Simulation summary

Compound; Space group; System; Method; Result
Ti2ZnSn; Pmmm, #47; at 3 GPa; DFT (PBE); computed energy band gap 0.00 eV
SrRuO3; Pnma, #62; +1.2% biaxial strain in the (100) plane; DFT (r2SCAN); "longest Ru–neighbour distance in the first coordination sphere 2.015 Å; lattice strain Δd/d_0 of the (100) planes -1.306 %"
CoPd; R-3m, #166; -; DFT (PBE); atomic volume 13.4 Å^3/atom
Pd3PtNi8; C2/m, #12; -; DFT (PBEsol); "crystallographic density D_x 11.38 g/cm3; mean nearest-neighbour distance 2.532 Å; unit-cell parameter a 8.816 Å; cell parameter along the b axis 5.185 Å; lattice constant c 6.284 Å; angle β between the conventional lattice vectors a and c 91.38 degrees"